Calculated properties

FeGe₂F₆ (P1̄) ((001) biaxial strain, ε = -2%) was studied in rev-vdW-DF2, where its volume per atom equals 15.5 Å³/atom.
Ni₆PdPt₂Fe₃ (Pmm2) was studied in SevenNet-0 (machine-learned potential), where its volume per atom equals 12.3 Å³/atom.